Computed values

C2N5V2Zr5 in P1 was studied in PBEsol, where its D(E) averaged from about 0.4 eV below to about 0.4 eV above E_F equals 0.389 states/eV per atom. Within PBEsol, Sr2Pt3GaSi4 in P-4m2 is found to have a D(E) averaged from about 0.4 eV below to about 0.4 eV above E_F of 0.371 states/eV per atom. A neutral Y vacancy in Sr3MgY3S8 in R-3m (30-atom cell) was studied in HSE06, where its D(E) averaged from about 0.4 eV below to about 0.4 eV above E_F equals 0.195 states/eV per atom. Ti4MoRh11 in P4/mmm (middle pair) was studied in LDA, where its D(E) averaged from about 0.4 eV below to about 0.4 eV above E_F equals 0.908 states/eV per atom. Mo substituting for V in Ti4VN4 in I4/m (1 in 4) was studied in PBEsol, where its D(E) averaged from about 0.4 eV below to about 0.4 eV above E_F equals 0.434 states/eV per atom. A magnesium-for-tin substitution in Ir-Sn compound IrSn2 in Fm-3m (substitution level 1/16) was studied in TM, where its D(E) averaged from about 0.4 eV below to about 0.4 eV above E_F equals 0.471 states/eV per atom. A neutral vacant molybdenum site in Nb-Mo-Co compound NbMoCo4 in P-6m2 (36 atoms/cell) was studied in PBEsol, where its D(E) averaged from about 0.4 eV below to about 0.4 eV above E_F equals 1.466 states/eV per atom, its spin polarisation in the vicinity of the Fermi level equals -5.55 %, its net μ_spin per cell equals 9.268 μ_B and its maximum atom-resolved spin moment equals 0.658 μ_B. Neutral antisite scandium on the copper sublattice in Sc-Ni-Cu compound ScNi4Cu in F-43m (24 atoms/cell) was studied in HSE06, where its D(E) averaged from about 0.4 eV below to about 0.4 eV above E_F equals 0.523 states/eV per atom. A neutral vacant platinum site (site 2 of 4) in Pt9Pd2Sb (platinum palladium antimonide) in P4/mmm (24 atoms/cell) was studied in BEEF-vdW, where its D(E) averaged from about 0.4 eV below to about 0.4 eV above E_F equals 1.094 states/eV per atom. Within PBEsol, a lithium-for-palladium substitution in Nb-Mn-Pd compound Nb2Mn3Pd in P6_3/mmc (substitution level 1/6) (remark: doubtful: the average over energy may be far from the value at the Fermi level itself, and can even change the other way) is found to have a D(E) averaged from about 0.4 eV below to about 0.4 eV above E_F of 0.978 states/eV per atom. the Sr-Au-Zn compound SrAuZn11 in P-1 was studied in SG4, where its D(E) averaged from about 0.4 eV below to about 0.4 eV above E_F equals 0.319 states/eV per atom. Within PBEsol, a neutral native antimony interstitial in SSbTi2 in R3m (52 atoms/cell) is found to have a D(E) averaged from about 0.4 eV below to about 0.4 eV above E_F of 0.714 states/eV per atom.